First-principles data

| Formula | Symmetry | Case | Theory | Remark | Substitution energy [eV] |
|---|---|---|---|---|---|
| Ba-Pt-Zn compound BaPtZn | P6_3/mmc | lanthanum dopant on a barium site, on 1 of 8 sublattice sites | vdW-DF3-opt1 | - | -0.2 |
| Cu2ZnSnS4 (CZTS) | I-4 | nickel dopant on a zinc site, on 1 of 4 sublattice sites | r²SCAN | - | 1.2 |
| barium hafnium nitride BaHf3N4 | P6_3/mmc | zirconium dopant on a hafnium site (site 2 of 2), on 1 of 18 sublattice sites | optPBE-vdW | doubtful: it includes the strain energy of another functional's geometry | 0.1 |
| ZrIr2In | I4/mmm | Sn substituting for In, 1 in 8 | HSE06 | - | -0.1 |